r²SCAN gives extra O atom at an interstitial site near the amorphous HfO$_{2}$/amorphous In$_{3}$GaZn$_{2}$O$_{8}$ interface (5.8 Å into the amorphous In3GaZn2O8 from interface 2, bonded to 1 O at charge +2, bonded to 1 Ga + 2 In + 1 Zn at charge -2) (remark: one site in one model; shallow levels aren't counted; the defect moves or rebonds away from this site) a stable charge with the Fermi level at the VBM of amorphous In3GaZn2O8 of 0.00 e and a stable charge with the Fermi level at the CBM of amorphous In3GaZn2O8 of -2 e.